Calculations on Fe3Si4 [C2/m] (spins ferromagnetic) with r2SCAN yield a net magnetization of 0.74 Bohr magnetons per atom.
Calculations on monoclinic Hg2Ge2SeS [P21/m] with LDA (remark: doubtful: it includes the strain energy of another functional's geometry) yield a formation energy per atom of -0.13 eV per atom.
Calculations on TaVPt8 [Cmmm] (on the lattice of ZrTaPt8) with HSE06 (remark: doubtful: the average over energy may be far from the value at the Fermi level itself, and can even change the other way) yield an electronic DOS in a window of about ±0.2 eV centered on the Fermi energy of 0.713 states/eV per atom.
Calculations on CeGa [Cmcm] (-1% biaxial strain in the (001) plane) with PBEsol yield an average vF of 0.700 10⁵ m/s, a spin polarisation in the vicinity of the Fermi level of 72.16 %, a largest local magnetic moment (spin contribution) of 0.583 Bohr magnetons, a ΔE vs. the undeformed cell of 1.675 meV/atom and a mean in-plane stress (negative in compression) of -1.210 GPa.
Calculations on monoclinic Pt8SbP2 [C2/m] with optPBE-vdW yield a formation energy per atom of -0.22 eV per atom.
Calculations on rock-salt TaN with HSE06 yield an electronic DOS in a window of about ±0.2 eV centered on the Fermi energy of 0.311 states/eV per atom and an average vF of 12.06 10⁵ m/s.
With rVV10, we obtain for monoclinic C2H12B2N2 [P21/c] a calculated min. direct gap of 6.111 eV.
With PET-OMat-S (machine-learned potential), we obtain for rhombohedral SnAg4 [R-3m] (remark: without LO-TO splitting) a highest Γ-point phonon frequency of 153 1/cm.
With WC, we obtain for monoclinic NiCoAu5Fe3 [Pm] a net magnetization of 1.13 Bohr magnetons per atom.
Calculations on rhombohedral Al6AgCo [R-3] with HSE06 yield a lowest optical phonon frequency at Γ (imaginary shown as negative) of -92.87 1/cm.
With r²SCAN+D3(BJ), we obtain for trigonal GaAs5Se6Te3 [P3m1] (-3% (0001) biaxial strain) an a-axis lattice constant of 3.742 Å, a unit cell dimension c of 29.12 Å, a calculated density of 6.117 g/cm³, a mean distance to the closest neighbouring atom of 2.653 Å, a shortest Te nearest-neighbour distance of 2.910 Å and a d_max from Te to its first coordination shell of 2.922 Å.
Calculations on tetragonal Pb3SeTe2 [I4/mmm] with evGW@r²SCAN yield a calculated electronic band gap of 0.73 eV.
With PET-OMat-S (machine-learned potential), we obtain for Rb2FeBr5 [I4mm] (remark: not the ground state) a Hill shear modulus of 2.89 GPa, a VRH-averaged elastic modulus E of 7.87 GPa, a C11 of 14.68 GPa, a C12 of 7.08 GPa, a C13 of 6.95 GPa and a C33 of 12.58 GPa.
Calculations on wolframite-type TaInO4 with PBEsol yield a directionally averaged hole effective mass (harmonic mean) of 1.980 mₑ and a median optical transition energy of 7.224 eV.
With PBEsol, we obtain for tetragonal Na2GeI4 [I4/mmm] a formation energy per atom of -0.91 eV per atom.
With PBEsol, we obtain for rhombohedral CrNb3C3 [R3m] (+0.75% (0001) biaxial strain) a V/N of 11.4 A^3/atom.
With MACE-MPA-0 (machine-learned potential), we obtain for Sr2CdZnO2Te2 [P3m1] a lowest optical phonon frequency at Γ (imaginary shown as negative) of 32.40 1/cm.
With PBEsol, we obtain for tetragonal In2AlMnEu [P4/mmm] a V/N of 22.6 A^3/atom.
With PBEsol, we obtain for orthorhombic PtMgSi [Pnma] a V/N of 15.9 A^3/atom.
Calculations on Au6NiBi [P4/mmm] with r2SCAN yield an incompressibility of 126 GPa.
With PET-OMat-S (machine-learned potential), we obtain for tetragonal In4Ni5Mn [P4/mmm] a lowest optical phonon frequency at Γ (imaginary shown as negative) of 54.21 1/cm.
Calculations on tetragonal Cu2BaS2 with vdW-DF-cx (remark: without LO-TO splitting) yield a highest Γ-point phonon frequency of 297 1/cm.
With LDA, we obtain for monoclinic PbN3I [P21/m] (remark: doubtful: it includes the strain energy of another functional's geometry) a formation energy per atom of -0.11 eV per atom.
Calculations on rhombohedral ScY3O6 [R3] ([0001] axis strained uniaxially by +0.8%) with PBEsol (remark: doubtful) yield a directionally averaged hole effective mass (harmonic mean) of 2.560 mₑ.